Simulation summary

r2SCAN meta-GGA gives Mg2HgZnS4 (Pmn21) a bulk modulus B0 of 63 GPa. r2SCAN meta-GGA predicts that Hf3Ru2 (P4/mmm) has a bulk modulus B0 of 171 GPa. r2SCAN+U gives CaCrF5 (C2/c) a bulk modulus B0 of 81 GPa. r2SCAN meta-GGA predicts that AsTeTh (P4/nmm) has a bulk modulus B0 of 78 GPa. r2SCAN meta-GGA gives S2Sc3Si (Immm) a bulk modulus B0 of 94 GPa. r2SCAN meta-GGA predicts that AlGeLiTe4 (I-4) has a bulk modulus B0 of 22 GPa. r2SCAN+rVV10 gives CaO9Ti4 (P4/n) a bulk modulus B0 of 42 GPa. r2SCAN+rVV10 predicts that CuGaSTe (I212121) has a bulk modulus B0 of 70 GPa.